Computed values

Within HSE12s, Ge1 Li1 Pd1 Y1 in F-43m (fixed LiYPdSn cell) is found to have a theoretical smallest direct gap of 0.756 eV.